monoclinic HgInGaSe2S2 (space group No. 5) was studied in r²SCAN, where its net spin moment equals 0.00 Bohr magnetons per atom.
Co16OsPt15 (space group P4/mmm) was studied in r²SCAN, where its theoretical density equals 15.79 g/cm3, its formation energy with respect to competing phases equals 42 meV per atom, its atomization energy per atom equals 5.37 eV/atom and its DOS at EF equals 0.79 per eV per atom.
rhombohedral Na6Ba2SrTe6 (space group No. 148) was studied in r2SCAN+rVV10, where its net spin moment equals 0.00 Bohr magnetons per atom.
Within r²SCAN, the (1-10) surface of TlMg3Zn8Te12 (space group P1) is found to have a γ_surf of 0.28 J/m^2.
Within r2SCAN+U, rhombohedral ordered MgHf0.5Ti0.5O3 (space group No. 146) is found to have a shear modulus of 85 GPa and a modulus of elasticity in tension of 219 GPa.
hexagonal CaO (space group No. 194) was studied in r²SCAN, where its net spin moment equals 0.00 Bohr magnetons per atom.
rhombohedral AgNpO4 (space group No. 166) was studied in HSE, where its computed bandgap equals 1.86 eV.
Within a search for hops corrected in HSE06 (with a learned potential, which alone relaxed some or all structures), MoO3-II (space group P21/m) (ion: H, by: interstitial, directions: 3) is found to have a 3D migration barrier of interstitial H (HSE06) of 0.66 eV.
Ta5Cu3 (space group I4/mcm) was studied in r²SCAN, where its cell volume per atom equals 15.8 Å³ per atom.
The (11-20) surface of SrCdSn (space group P-62m) was studied in r²SCAN, where its γ_surf equals 0.74 J/m^2.
The (-221) surface of MgMo9Zn7Al18Ge (space group P1) was studied in r²SCAN, where its γ_surf equals 1.74 J/m^2.
Within r2SCAN+rVV10, cubic SrHg2In (space group No. 225) is found to have a shear modulus of 13 GPa and a modulus of elasticity in tension of 35 GPa.
Within r2SCAN+U, Ni8Cr2O11 (space group P-1) is found to have a net spin moment of 0.00 Bohr magnetons per atom.
Sr2SmNbO6 (space group P21/c) was studied in r²SCAN, where its enthalpy of formation equals -3.33 eV/atom.
The (130) surface of TiNbGaGe3 (space group C2) (slab: large) was studied in BEEF-vdW, on RPBE's structures, where its H adsorption energy (BEEF-vdW) equals -0.12 eV, its N adsorption energy (BEEF-vdW) equals -0.81 eV and its difference in adsorption energies ΔE_ads(H) − ΔE_ads(N) at the BEEF-vdW level equals 0.69 eV.
Within r2SCANh, triclinic K7SmIrTa7O24 (space group No. 1) is found to have a theoretical density of 7.48 g/cm3 and a formation energy with respect to competing phases of 14 meV per atom.
Within GGA-PBEsol, ZrTaN3 (space group Cmcm) is found to have an enthalpy of formation of -1.43 eV/atom.
Within r²SCAN, a (110)-oriented surface of monoclinic Fe3Te4 (space group No. 15) (slab: large) is found to have a meta-GGA (r2SCAN) adsorption energy for *H of 0.57 eV.
Within r²SCAN, hexagonal NbFeSn (space group No. 189) is found to have a shear modulus of 61 GPa and a modulus of elasticity in tension of 160 GPa.
Within r²SCAN, orthorhombic Zr7In3N2 (space group No. 65) is found to have a cell volume per atom of 19.1 Å³ per atom.
Within r²SCAN, Mg15Ti16RuO48 (space group R3) is found to have an enthalpy of formation of -3.15 eV/atom.
Within r²SCAN, a (001)-oriented surface of monoclinic Zr2SiAsSe2 (space group No. 11) is found to have a work function φ of 4.71 eV.
Within r2SCAN+rVV10, trigonal NaCu2Sn (space group No. 164) is found to have a cell volume per atom of 19.9 Å³ per atom.
Within r2SCAN+rVV10, trigonal Pb2Hf5N4 (space group No. 164) is found to have an enthalpy of formation of -1.42 eV/atom.
trigonal K3Ta2As4O12Cl (space group No. 147) was studied in r²SCAN, where its net spin moment equals 0.00 Bohr magnetons per atom.
cubic CsPaO3 (space group No. 221) was studied in r2SCAN+rVV10, where its theoretical density equals 7.94 g/cm3, its formation energy with respect to competing phases equals -138 meV per atom and its atomization energy per atom equals 6.59 eV/atom.
A (110)-oriented surface of cubic Ni2ZnGa (space group No. 225) (ISPIN = 1) was studied in r²SCAN, where its γ_surf equals 1.49 J/m^2.
Within r²SCAN, monoclinic MnSiTe3 (space group No. 9) is found to have a highest magnetic moment on any atom of 4.41 μ_B, a magnetization of 0.00 T and an energy by which FM order is favored over the best competing order of -21 meV per magnetic atom.
orthorhombic SiBCP (space group No. 31) was studied in r2SCAN+rVV10, where its theoretical density equals 3.10 g/cm3 and its atomization energy per atom equals 5.92 eV/atom.
Within r2SCAN+rVV10, rhombohedral Ba7Ta6O21 (space group No. 166) is found to have an enthalpy of formation of -3.33 eV/atom.
Within r²SCAN, triclinic PbSnO2F4 (space group No. 2) is found to have a cell volume per atom of 13.4 Å³ per atom.
triclinic RbCa2Th2Ti4VO16 (space group No. 2) was studied in r²SCAN, where its cell volume per atom equals 12.8 Å³ per atom.